Crystal & Space group & Case & Method & Remark & Formation energy [eV] \\
\hline
RuIr3 & P4/mmm, no. 123 & neutral Ir-site vacancy (VIr) (next to 12 Ir), Ir-rich case, periodic cell with 32 atoms & r²SCAN+rVV10 & - & 1.84 \\
Ca2Pt3PdSi4 & C222, no. 21 & neutral antisite Pd on the Pt sublattice (PdPt) (4-fold site), pure-element reservoirs, 30-atom supercell & optB88-vdW & doubtful: it includes the strain energy of another functional's geometry & 0.47 \\
Cd6S5Se & R3, no. 146 & neutral S-site vacancy (VS) (site 3 of 3), pure-element reservoirs, 24-atom supercell & PET-MAD-S 1.6+D3(BJ) (machine-learned potential) & - & 3.23 \\
Ca2MnSbO6 & C2/m & neutral H interstitial, 40-atom cell, from the pure elements & MS-PBEl & not the ground state; doubtful: it includes the strain energy of another functional's geometry & 3.82 \\